Task: estimate the r2SCAN+rVV10 result for a surface O atom (bonded to Si, and to Si of the adsorbate; 0.4 Å below the adsorbate-free surface's top heavy atom) beside the adsorbed product of the step O-H* + SiPh(OMe)3 → O-Si(OMe)3* + C6H6 on OH-terminated α-cristobalite SiO₂(101) bearing 4.9 single Si–OH groups per square nanometer (coverage = 0.61/nm2) (remark: the product may have lower forms).
Answer: bond length O-Si 1.61 Å and bond length O-Si (to the adsorbate) 1.61 Å